First-principles data

[DD-r²SCAN] monoclinic HfO2 (space group P21/c), interstitial Rh, net spin 0 μB at charge +3 and 1 μB at charge +2 (remark: a lower electronic state was found; the host also self-traps holes; such values missed their lab check): vertical photoionization energy (hole release from charge +3) = 3.93 eV